Computed values

Cd4 S1 Se1 Te2 (Amm2), Br dopant on a Se site, site fraction 1/4 / LDA / calculated largest eigenvalue gap in the neighborhood of the Fermi level: 0.368 eV / calculated HOMO-LUMO gap: 0.000 eV
Ba1 Pt1 Sr1 Zn1 (R3m), neutral Sr antisite on the Pt site, 28-atom simulation cell, with respect to the elemental phases / LDA (remark: doubtful: it includes the strain energy of another functional's geometry) / defect formation energy: 3.61 eV